DFT results

r2SCAN+rVV10 run on NaTl2InCl4 (P2/m) finished: energy above hull = 76 meV/atom, cohesive energy = 3.05 eV/atom, density = 4.86 g/cm³, formation energy with spin-orbit coupling = -1.284 eV/atom
r2SCAN+rVV10 run on C₁₀H₁₈AgN₃O₆ (P1̄) finished: energy above hull = 253 meV/atom, cohesive energy = 4.39 eV/atom, density = 1.93 g/cm³
r2SCAN meta-GGA run on CuWO₄ (P2₁/c) finished: energy above hull = 94 meV/atom, cohesive energy = 5.58 eV/atom, density = 7.86 g/cm³, formation energy with spin-orbit coupling = -1.697 eV/atom [experiment: CuWO4 (P-1): density = 7.5 g/cm³ (298 K), formation enthalpy = -1105 kJ/mol (298 K)]
r2SCAN+rVV10 run on NaAg₂SnCl₈ (P2/m) finished: energy above hull = 41 meV/atom, cohesive energy = 2.88 eV/atom, density = 3.60 g/cm³, formation energy with spin-orbit coupling = -1.095 eV/atom